Computed values

C5H5ON3 (P-1, #2); hybrid DFT (HSE06); calculated energy gap: 3.71 eV
InGe2TaO8 (I-4m2, #119); hybrid DFT (HSE06); calculated energy gap: 5.25 eV
InRhCl6 (C2, #5); hybrid DFT (HSE06); calculated energy gap: 3.42 eV
HgRhTeO6 (C2/c, #15); hybrid DFT (HSE06); calculated energy gap: 1.46 eV
CaNH (Pnma, #62); hybrid DFT (HSE06); calculated energy gap: 2.67 eV
Fe10O11 (P-1, #2); hybrid DFT (HSE06); calculated energy gap: 1.39 eV
TlCaTmBr6 (P-31c, #163); hybrid DFT (HSE06) (remark: 4f levels left out); calculated energy gap: 4.68 eV
In2MoSbO8 (Cmmm); GW (G0W0@r2SCAN); calculated energy gap: 2.48 eV
K2ZrSnSe4 (P2/m, #10); hybrid DFT (HSE06); calculated energy gap: 0.31 eV
Al(OH)2Br·2H2O (C2/c, #15); hybrid DFT (HSE06); calculated energy gap: 6.30 eV
Sc2Zn3In3 (P-6m2, #187); DFT (r2SCAN); calculated energy gap: 0.00 eV
titanite-type MnSi2O5; hybrid DFT (HSE06); calculated energy gap: 5.35 eV
K6MgH8 (Fm-3m, #225); hybrid DFT (HSE06); calculated energy gap: 3.35 eV
TlCeFeS3 (Cmcm); r2SCAN+rVV10; calculated energy gap: 0.00 eV
Pd4Al3Ge (R3); DFT (r2SCAN); calculated energy gap: 0.00 eV
Nd2SnS5 (Pbam, #55); hybrid DFT (HSE06) (remark: 4f levels left out); calculated energy gap: 0.63 eV
C12H16Cu3N16O2 (C2/m, #12); hybrid DFT (HSE06); calculated energy gap: 2.53 eV
C12H34Cl2N4O2P2Pt (P-1); hybrid DFT (HSE06); calculated energy gap: 5.47 eV
LiScUSe4 (Imma, #74); hybrid DFT (HSE06); calculated energy gap: 2.07 eV
Ti3AuIn2 (P4/mmm, #123); DFT (r2SCAN); calculated energy gap: 0.00 eV
RbGa3Br8 (C2/m, #12); hybrid DFT (HSE06); calculated energy gap: 4.06 eV
SrLa2Ta2N6 (I4/mmm, #139); hybrid DFT (HSE06); calculated energy gap: 0.84 eV
K5Zr2F13 (C2/m, #12); hybrid DFT (HSE06); calculated energy gap: 8.64 eV
Ba3Co3(TeO6)(PO4)2 (P321); hybrid DFT (HSE06); calculated energy gap: 4.22 eV
LiPa3U3S8 (R-3m, #166); DFT (r2SCAN); calculated energy gap: 0.00 eV
Ca2RhZrO6 (P21/c, #14); hybrid DFT (HSE06); calculated energy gap: 1.41 eV
NH4Mg(HSO4)(SO4)·2H2O (P-1, #2); hybrid DFT (HSE06); calculated energy gap: 7.46 eV
Li6CuB4O10 (P-1); hybrid DFT (HSE06); calculated energy gap: 3.97 eV
SrAg(SeO3)2 (C2/c, #15); hybrid DFT (HSE06); calculated energy gap: 2.23 eV
C18H26 (P-1, #2); hybrid DFT (HSE06); calculated energy gap: 3.75 eV
Ce2OsN3 (Immm, #71); DFT (r2SCAN); calculated energy gap: 0.00 eV
MnWO3F2 (Cmcm, #63); r2SCAN+U; calculated energy gap: 2.81 eV